ordered GaI$_{0.5}$Br$_{0.5}$ in No. 12 (-2.4% equibiaxial strain in (001)) was studied in rev-vdW-DF2, where its energy relative to the unstrained cell equals 6.154 meV/atom and its mean in-plane stress, positive in tension equals -1.153 GPa.
Be2Cd3Se4Te in Imm2 was studied in HSE06, where its volume equals 24.9 Å³/atom.
Co$_2$Ge$_3$ in No. 15 was studied in LDA, where its density of states within about 0.2 eV of the Fermi level equals 0.468 states/eV per atom.
Within PBEsol, ordered Cd$_{0.125}$Zn$_{0.875}$S$_{0.625}$Se$_{0.375}$ in No. 156 is found to have a mean electron mass of 0.14 m_e.